According to HISS, the (010) surface plane of Pd3Au4Cu in C2/m, monoclinic (10.0 Å thin film) has a calculated band gap of 0.00 eV.

At the HSEsol level, a (001) thin film of Au5Ag6Ga (t_film ≈ 12 Å, surface ∥ parent {110}_tet, Li replacing the outermost Ag) shows a calculated band gap of 0.00 eV.

According to DFT (PBEsol), Nb4TeS5 in Cm has a calculated band gap of 0.00 eV.

According to DFT (PBEsol), the (11-20) surface plane of YAgAl in P-6m2, hexagonal (4.6 Å thin film) has a calculated band gap of 0.00 eV.

According to hybrid DFT (HSE06), Sr2Ga3 in Fdd2 has a calculated band gap of 0.00 eV.

At the DFT (r2SCAN) level, Hf2Zr4Si3 in Amm2, orthorhombic shows a calculated band gap of 0.00 eV.

According to N12-SX, a (110) film of CaYIr (about 7 Å thick) (remark: doubtful: the gap is so narrow that the bands may be crossed or inverted) has a calculated band gap of 0.08 eV.

According to HISS, the (110) surface plane of MgMnBi2S4Br2 in C2/m, monoclinic (11.1 Å thin film) (remark: not the ground state) has a calculated band gap of 2.81 eV.